DFT results

Bi₄IrCo₃Ti₄ in P4̄3m by TASK => E_onset (α = 10 μm⁻¹) 1.831 eV, reflectance at 589 nm 58.28 %, refractive index n (λ = 589 nm) 6.510, optical constant k at λ = 589 nm 2.451, refractive index n (λ = 193 nm) 1.634, optical constant k at λ = 193 nm 2.264
In₄Pd₃ in R3̄m by PET-MAD-S 1.6 (machine-learned potential) => E_form -0.45 eV atom⁻¹
MnIr3Al2 in P-3m1, at 10 GPa by PBEsol => unit cell dimension a 4.182 Å, c lattice constant 5.125 Å, density ρ 14.66 g cm⁻³, ⟨d_NN⟩ 2.552 Å, smallest first-neighbour distance of manganese 2.562 Å, longest center-to-vertex distance in the Mn coordination polyhedron 2.568 Å
CoCr₂B₂ in Immm by r²SCAN => E_form -0.24 eV atom⁻¹
ZrHf₄N₄ in I4/m by PET-MAD-S 1.6 (machine-learned potential) => E_form -1.77 eV atom⁻¹
CsRbMgH4 in Cmcm by PET-OMat-S (machine-learned potential) => E_form -0.24 eV atom⁻¹
C₆H₉N₅Pd in P1̄, pressurized to 8 GPa by HSE06+D3(BJ) (remark: doubtful) => electron band mass 3.36 mₑ
Ga₄B₃P₇ in R3 by MACE-MPA-0 (machine-learned potential) => B_0 92 GPa